DFT results

TaIrO₄ (Cmmm, orthorhombic) by DFT (PBE) -> D_calc 10.45 g/cm^3, average nearest-neighbor distance 2.018 Å, lattice parameter a 6.595 Å, unit cell dimension b 6.672 Å, c lattice constant 3.159 Å, ⟨dNN⟩ (Ir site, 6-fold coordination) 2.049 Å
NbGe₂Sb (R3m, rhombohedral) by r2SCAN meta-GGA -> D_calc 7.214 g/cm^3, average nearest-neighbor distance 2.645 Å, lattice parameter a 3.715 Å, c lattice constant 20.80 Å, ⟨dNN⟩ (Nb site, 7-fold coordination) 2.773 Å
YSi₂TaO₈ (I-4, tetragonal) by DFT (PBE) -> D_calc 6.167 g/cm^3, average nearest-neighbor distance 1.749 Å, lattice parameter a 4.771 Å, c lattice constant 10.74 Å, ⟨dNN⟩ (Y site, 8-fold coordination) 2.324 Å
TaSbO₅ (I4mm, tetragonal) by DFT (PBE) -> D_calc 4.795 g/cm^3, average nearest-neighbor distance 1.914 Å, lattice parameter a 5.335 Å, c lattice constant 9.315 Å, ⟨dNN⟩ (Sb site, 5-fold coordination) 1.934 Å
WReS₃Se (P3m1, trigonal) by PBE+D3(BJ) -> D_calc 8.475 g/cm^3, average nearest-neighbor distance 2.420 Å, lattice parameter a 3.177 Å, c lattice constant 24.44 Å, ⟨dNN⟩ (W site, 6-fold coordination) 2.440 Å
AgScPBr (R3m, rhombohedral) by DFT (PBE) -> D_calc 4.507 g/cm^3, average nearest-neighbor distance 2.619 Å, lattice parameter a 4.015 Å, c lattice constant 20.88 Å, ⟨dNN⟩ (Ag site, 6-fold coordination) 2.798 Å
GeSi2O6 (C222) by DFT-LDA -> D_calc 2.879 g/cm^3, average nearest-neighbor distance 1.621 Å, lattice parameter a 5.111 Å, unit cell dimension b 8.985 Å, c lattice constant 5.646 Å, ⟨dNN⟩ (Ge site, 4-fold coordination) 1.720 Å
GaN (P6₃/mmc, hexagonal), NiAs-type starting geometry by DFT (PBE) -> D_calc 6.953 g/cm^3, average nearest-neighbor distance 2.155 Å, lattice parameter a 3.009 Å, c lattice constant 5.101 Å, shortest interatomic distance involving Ga 2.155 Å; vs experiment: GaN (zincblende, wurtzite): density 6.1 g/cm³ (300 K)
Zr₅Al₂C₃ (R-3m, rhombohedral) by DFT (PBE) -> D_calc 5.464 g/cm^3, average nearest-neighbor distance 2.444 Å, lattice parameter a 3.332 Å, c lattice constant 51.79 Å, average distance from the Zr site to its first coordination shell 2.316 Å
CuGaS₂ (Ama2, orthorhombic) by r2SCAN meta-GGA -> D_calc 4.387 g/cm^3, average nearest-neighbor distance 2.258 Å, lattice parameter a 7.521 Å, unit cell dimension b 7.509 Å, c lattice constant 10.58 Å; vs experiment: CuGaS2 (gallite, I-42d): density 4.36 g/cm³
Co₇Ir₃ (P3m1, trigonal) by DFT (PBE) -> D_calc 13.34 g/cm^3, average nearest-neighbor distance 2.518 Å, lattice parameter a 2.630 Å, c lattice constant 20.56 Å, ⟨dNN⟩ (Ir site, 12-fold coordination) 2.625 Å
CdZnS₂ (P3m1, trigonal), P3m1-ordered, unlike-pair fraction 12% by r2SCAN meta-GGA -> D_calc 4.481 g/cm^3, average nearest-neighbor distance 2.411 Å, lattice parameter a 3.965 Å, c lattice constant 26.34 Å
Li₂Nb₂O₃Se₃ (R3, rhombohedral) by DFT (PBEsol) -> D_calc 5.052 g/cm^3, average nearest-neighbor distance 2.172 Å, lattice parameter a 5.787 Å, c lattice constant 16.48 Å, ⟨dNN⟩ (Se site, 4-fold coordination) 2.603 Å
AuAg₇InPb (Pm, monoclinic) by DFT (PBEsol) -> D_calc 11.37 g/cm^3, average nearest-neighbor distance 2.854 Å, lattice parameter a 5.104 Å, unit cell dimension b 3.116 Å, c lattice constant 11.78 Å, angle β between the conventional lattice vectors a and c 96.67 °
BaSr₂MgGe₂O₈ (P-3m1, trigonal) by DFT (PBE) -> D_calc 5.036 g/cm^3, average nearest-neighbor distance 1.951 Å, lattice parameter a 5.684 Å, c lattice constant 7.191 Å, ⟨dNN⟩ (Ge site, 4-fold coordination) 1.773 Å
TaWCo₆ (Fm-3m, cubic) by r2SCAN meta-GGA -> D_calc 13.00 g/cm^3, average nearest-neighbor distance 2.531 Å, lattice parameter a 7.160 Å, ⟨dNN⟩ (W site, 12-fold coordination) 2.531 Å